Calculated properties

We ran rev-vdW-DF2 on an ordered monolayer of the alcohol C10H5F17O (R-OH → RO* + H*, R = 1H,1H,2H,2H-perfluorodecyl, H* on a surface anion) on uncoated beta-Ga₂O₃(010) (molecular coverage 2.91 nm⁻², 2 per periodic cell) (remark: this kind of calculation missed its lab check) and found that its adlayer thickness from the outermost atom of the uncoated surface to that of the adsorbates, disregarding hydrogen is 11.8 Å.

When an ordered monolayer of C6H6O (R-OH → RO* + ½ H2, R = phenyl) on bare Rh(111) (4.6 molecules per nm², 2 per cell) is calculated with rev-vdW-DF2 (remark: this kind of calculation missed its lab check), the adlayer thickness from the outermost atom of the uncoated surface to that of the adsorbates, disregarding hydrogen is 5.0 Å.

We ran rev-vdW-DF2 on an ordered monolayer of the carboxylic acid C12H22O2 (R-COOH → RCOO* + ½ H2, R = undec-10-enyl) on pristine (111) facet of Ir (molecular coverage 4.49 nm⁻², 2 per periodic cell) (remark: this kind of calculation missed its lab check) and found that its adlayer thickness from the outermost atom of the uncoated surface to that of the adsorbates, disregarding hydrogen is 13.6 Å.

We ran rev-vdW-DF2 on an ordered monolayer of the alcohol C10H5F17O (R-OH → RO* + ½ H2, R = 1H,1H,2H,2H-perfluorodecyl) on pristine (111) facet of Ni (molecular coverage 2.75 nm⁻², 1 per periodic cell) (remark: this kind of calculation missed its lab check) and found that its adlayer thickness from the outermost atom of the uncoated surface to that of the adsorbates, disregarding hydrogen is 11.7 Å.

We ran rev-vdW-DF2 on an ordered monolayer of the alkyne C6H10 (R-C≡CH → RCC* + ½ H2, R = butyl) on bare RuAl(110) (3.99 molecules per nm², 1 per cell) (remark: this kind of calculation missed its lab check; r2SCAN+rVV10's magnetism here may be an artefact) and found that its adlayer thickness from the outermost atom of the uncoated surface to that of the adsorbates, disregarding hydrogen is 5.6 Å.

When an ordered monolayer of the sulfonic acid C6H6O3S (R-SO3H → RSO3* + ½ H2, R = phenyl) on pristine (110) facet of Mo (molecular coverage 4.77 nm⁻², 2 per periodic cell) is calculated with rev-vdW-DF2 (remark: this kind of calculation missed its lab check), the adlayer thickness from the outermost atom of the uncoated surface to that of the adsorbates, disregarding hydrogen is 7.2 Å.

We ran rev-vdW-DF2 on an ordered monolayer of the thiol C11H24OS (R-SH → RS* + ½ H2, R = 11-hydroxyundecyl) on pristine (110) facet of Ta (molecular coverage 5.21 nm⁻², 2 per periodic cell) (remark: this kind of calculation missed its lab check) and found that its adlayer thickness from the outermost atom of the uncoated surface to that of the adsorbates, disregarding hydrogen is 15.1 Å.

We ran rev-vdW-DF2 on an ordered monolayer of the sulfonic acid C18H38O3S (R-SO3H → RSO3* + H*, R = octadecyl, H* on a surface anion) on bare hexagonal La2O3(0001) (4.99 molecules per nm², 2 per cell) (remark: this kind of calculation missed its lab check; includes a rearrangement of the surface) and found that its adlayer thickness from the outermost atom of the uncoated surface to that of the adsorbates, disregarding hydrogen is 21.2 Å.

We ran rev-vdW-DF2 on an ordered monolayer of the amine C4H11N (R-NH2 → RNH2*, R = butyl) on unmodified MgO (100) surface (molecular coverage 3.79 nm⁻², 1 per periodic cell) (remark: this kind of calculation missed its lab check) and found that its adlayer thickness from the outermost atom of the uncoated surface to that of the adsorbates, disregarding hydrogen is 5.0 Å.

We ran rev-vdW-DF2 on an ordered monolayer of the thiol C11H22S (R-SH → RS* + ½ H2, R = undec-10-enyl) on bare Al(111) (4.84 molecules per nm², 1 per cell) (remark: this kind of calculation missed its lab check) and found that its adlayer thickness from the outermost atom of the uncoated surface to that of the adsorbates, disregarding hydrogen is 13.6 Å.

When an ordered monolayer of the carboxylic acid C13H23F3O2 (R-COOH → RCOO* + H*, R = 12,12,12-trifluorododecyl, H* on a surface anion) on pristine (110) surface of rutile SnO₂ (molecular coverage 2.33 nm⁻², 1 per periodic cell) is calculated with rev-vdW-DF2 (remark: this kind of calculation missed its lab check; sensitive to the slab's thickness), the adlayer thickness from the outermost atom of the uncoated surface to that of the adsorbates, disregarding hydrogen is 9.6 Å.

We ran rev-vdW-DF2 on an ordered monolayer of the carboxylic acid C19H38O2 (R-COOH → RCOO* + H*, R = octadecyl, H* on a surface anion) on bare wurtzite ZnO(10-10) (3.98 molecules per nm², 2 per cell) (remark: this kind of calculation missed its lab check) and found that its adlayer thickness from the outermost atom of the uncoated surface to that of the adsorbates, disregarding hydrogen is 18.8 Å.

When an ordered monolayer of the phosphonic acid C6H2F5O3P (R-PO(OH)2 → RPO3H* + H*, R = pentafluorophenyl, H* on a surface anion) on bare AlN(10-10) (2.59 molecules per nm², 2 per cell) is calculated with rev-vdW-DF2 (remark: this kind of calculation missed its lab check; protons moved, so the layer isn't quite the equation's product), the adlayer thickness from the outermost atom of the uncoated surface to that of the adsorbates, disregarding hydrogen is 7.7 Å.

When an ordered monolayer of the phosphonic acid C11H23O3P (R-PO(OH)2 → RPO3H* + ½ H2, R = undec-10-enyl) on bare Au(111) (4.58 molecules per nm², 1 per cell) is calculated with rev-vdW-DF2 (remark: this kind of calculation missed its lab check; without the herringbone reconstruction), the adlayer thickness from the outermost atom of the uncoated surface to that of the adsorbates, disregarding hydrogen is 14.5 Å.

We ran rev-vdW-DF2 on an ordered monolayer of the carboxylic acid C5H10O2 (R-COOH → RCOO* + ½ H2, R = butyl) on pristine (0001) facet of Ti (molecular coverage 4.49 nm⁻², 1 per periodic cell) (remark: this kind of calculation missed its lab check; r2SCAN+rVV10's magnetism here may be an artefact; a carboxylate has bent over, and binds through its carbon too; without spin, though the layer may be magnetic) and found that its adlayer thickness from the outermost atom of the uncoated surface to that of the adsorbates, disregarding hydrogen is 5.8 Å.

When an ordered monolayer of the amine C10H6F17N (R-NH2 → RNH2*, R = 1H,1H,2H,2H-perfluorodecyl) on pristine (0001) facet of Co (molecular coverage 2.72 nm⁻², 1 per periodic cell) is calculated with rev-vdW-DF2 (remark: this kind of calculation missed its lab check), the adlayer thickness from the outermost atom of the uncoated surface to that of the adsorbates, disregarding hydrogen is 11.7 Å.